- hexagonal La2O3 (P-3m1), Al on La's site next to N on O's site, charge +2, spin 1/2, on the O site with 4 La at a mean 2.39 Å, about C1 symmetry, nucleus: La with 7 O at 2.32 to 2.78 Å, 3.54 Å from the atom with the most spin: r2SCAN on HSE06 geometries (remark: the isotropic part lacks core polarization) isotropic ¹³⁹La hyperfine coupling a 13.1 MHz, axial ¹³⁹La hyperfine coupling b (A∥ = a + 2b) 4.01 MHz